Calculated properties

| compound | system | functional | remark | core-level Si 2p binding-energy shift (relative to the mean line inside the Si without the defect) [eV] |
|---|---|---|---|---|
| SiO2 on (110)-oriented Si | Si atom (bonded to 1 O at 1.72 Å, 1 H at 1.73 Å and 3 Si at 2.32 to 2.36 Å; bonded to the added H; 1.2 Å into the Si from the interface) at interstitial H (charge -1; 2.6 Å into the Si from the interface) in a stack | HSE06 ΔSCF | atoms' shifts narrowly missed their lab check; one small model of the interface; the frozen core made Si's shifts 12% too large in test molecules | -0.26 |